Computed values

HSE gives the neutral C vacancy (V_C) (site 4 of 5) in C5 Ta1 Ti3 W1 [R3m, No. 160] (40-atom host supercell, chemical potentials taken from the elemental phases) (remark: doubtful: it includes the strain energy of another functional's geometry) a defect formation energy of -0.13 eV.
r²SCAN predicts that a substitutional Pt impurity at the Pd site (Pt_Pd) in Al9 Ba1 Pd2 [P6/mmm, No. 191] (substituted fraction x = 1/4) has a substitution energy of -0.78 eV.
GGA-PBEsol gives Ag1 Ni1 Pt4 [P4/mmm, No. 123] a bulk modulus of 237 GPa.
GGA-PBEsol gives the (010) Mo3 Ti1 surface [Immm, No. 71] (8.8 Å thick film) a density of states within about 0.2 eV of the Fermi level of 1.007 states/eV per atom.
GGA-PBEsol gives the (110) Nb1 Pd2 surface [I4/mmm, No. 139] (4.7 Å thick film) a surface energy of 1.92 J/m2.
GGA-PBEsol predicts that neutral antisite In on the Al sublattice (In_Al) (site 2 of 2) in ordered In₀.₂₅Al₀.₇₅Sb [I4̄2m, No. 121] (32-atom host supercell, chemical potentials taken from the elemental phases) has a defect formation energy of 0.19 eV.
r2SCAN+SOC gives the neutral W vacancy (V_W) in C4 N1 Ti4 W1 [R3̄m, No. 166] (simulation box of 40 atoms) a density of states within about 0.4 eV of the Fermi level of 0.253 states/eV per atom.
OFR2 gives a substitutional Cl impurity at the Te site (Cl_Te) (next to 3 Pd) in Hf1 Pd1 Te4 [P3̄m1, No. 164] (substituted fraction x = 1/16) a density of states within about 0.4 eV of the Fermi level of 0.387 states/eV per atom.
HSE gives a substitutional Br impurity at the Se site (Br_Se) in B1 PbSe (substituted fraction x = 1/16) a calculated widest gap near the Fermi level of 0.583 eV and a calculated gap between filled and empty levels of 0.000 eV. As measured, undoped PbSe (halite, Fm-3m) has a band gap of 0.26 eV (298 K).
vdW-DF3-opt2 predicts that the (101̄0) Cu1 Ni1 Sr2 surface [P6₃/mmc, No. 194] (10.8 Å thick film) has a density of states within about 0.2 eV of the Fermi level of 0.622 states/eV per atom.
GGA-PBEsol gives the (100) C3 Ti2 Zr1 surface [I4/mmm, No. 139] (9.4 Å thick film) a work function of 3.62 eV.
vdW-DF-C09 gives the (100) perovskite YRuO₃ surface (11.6 Å thick film) (remark: doubtful: it includes the strain energy of another functional's geometry) a surface energy of 1.94 J/m2.
DFT-LDA gives the (001) Nb1 O2 surface [P2₁/c, No. 14] (5.1 Å thick film) an electron affinity of 4.54 eV.
HSE gives YZn2Ge2 [Cmcm] a density of states within about 0.2 eV of the Fermi level of 0.245 states/eV per atom.
MS0 gives a (110)-cut slab of ordered In₀.₅Ga₀.₅As (roughly 8 angstroms thick) a calculated smallest direct gap of 1.273 eV.
optB88-vdW predicts that the (110) Co1 Hf1 Mn1 Nb1 surface [F4̄3m, No. 216] (6.5 Å thick film) (remark: doubtful) has a work function of 3.97 eV.